crystal & system & method & remark & ²⁷Al isotropic hyperfine coupling constant [MHz] & axial hyperfine coupling constant b of ²⁷Al with A∥ = a + 2b [MHz] \\
\hline
sapphire (Al2O3) & W interstitial defect, charge +1, spin 1/2, about Ci symmetry, nucleus: Al with 6 O at 1.83 to 1.98 Å, 3.68 Å from the atom with the most spin, mean of 2 alike & r2SCAN on HSE06 geometries & the isotropic part lacks core polarization & 10.5 & 0.85 \\
AlN & H interstitial defect, charge 0, spin 1/2, about C3v symmetry, nucleus: Al with 4 N at 1.88 to 1.90 Å, 3.96 Å from the atom with the most spin, mean of 3 alike & PBEsol on HSE06 geometries & this charge is never the stable one; the isotropic part lacks core polarization & 31.5 & 2.82 \\